Calculated properties

Zr10ON10 (R3m, rhombohedral) by PBEsol → density 7.15 g/cc, energy relative to competing phases 55 meV/atom, total density of states (TDOS) at EF 0.22 per eV per atom
InAl2Sb3 (Cmc21) by r2SCAN+rVV10 → density 4.80 g/cc, energy relative to competing phases 7 meV/atom, cohesive energy per atom 3.31 eV atom⁻¹
cubic V2HfO7 (Pa-3, cubic) by r2SCAN → density 3.73 g/cc, energy relative to competing phases -43 meV/atom, cohesive energy per atom 6.48 eV atom⁻¹
MoSi2O6 (C2/c, monoclinic) by r2SCAN+U → density 3.73 g/cc, energy relative to competing phases 85 meV/atom
V3WO10 (Pm) by r2SCAN → density 4.71 g/cc, energy relative to competing phases 41 meV/atom, cohesive energy per atom 6.03 eV atom⁻¹, total density of states (TDOS) at EF 0.13 per eV per atom
SnLa2CaO6 (R-3, rhombohedral) by r2SCAN → density 6.11 g/cc, energy relative to competing phases 32 meV/atom, cohesive energy per atom 6.11 eV atom⁻¹
Ca2HgO2(O2) (C2/m) by r2SCAN → density 5.29 g/cc, cohesive energy per atom 4.29 eV atom⁻¹
Sr12Na4K2O15 (P-3m1, trigonal) by r2SCAN+rVV10 → density 4.36 g/cc, energy relative to competing phases 37 meV/atom, cohesive energy per atom 4.73 eV atom⁻¹
AlGaAs2O8 (P-31m, trigonal) by r2SCAN+rVV10 → density 5.66 g/cc, energy relative to competing phases 53 meV/atom, cohesive energy per atom 4.89 eV atom⁻¹
Hg2SiTe4 (I-4, tetragonal) by r2SCAN+rVV10 → density 6.96 g/cc, energy relative to competing phases -20 meV/atom, cohesive energy per atom 2.48 eV atom⁻¹
Ir2Mg2Ba (P4/nmm, tetragonal) by r2SCAN+rVV10 → density 9.18 g/cc, cohesive energy per atom 4.45 eV atom⁻¹, total density of states (TDOS) at EF 0.452 per eV per atom
Hf7LiSi7Te7 (C2/c, monoclinic) by r2SCAN → density 7.52 g/cc, energy relative to competing phases 25 meV/atom, cohesive energy per atom 5.10 eV atom⁻¹, total density of states (TDOS) at EF 0.25 per eV per atom
tetragonal Cu2S by r2SCAN+rVV10 → density 6.14 g/cc, energy relative to competing phases 26 meV/atom, cohesive energy per atom 3.98 eV atom⁻¹ [experiment: density 5.93 g/cm³ (tetragonal, quenched high-pressure form, specific gravity); Cu2S (phase not stated): cohesive energy 3.55 eV per atom (heats of formation)]
CsLaS2 (P63/mmc) by r2SCAN+rVV10 → density 4.33 g/cc, cohesive energy per atom 4.99 eV atom⁻¹
Al2Ga2Ni3 (I4/mmm, tetragonal) by r2SCAN → density 7.06 g/cc, energy relative to competing phases 122 meV/atom, cohesive energy per atom 4.26 eV atom⁻¹, total density of states (TDOS) at EF 0.32 per eV per atom
ZnHg3BaTe5 (P2_12_12_1, orthorhombic) by r2SCAN+rVV10 → density 7.15 g/cc, cohesive energy per atom 2.46 eV atom⁻¹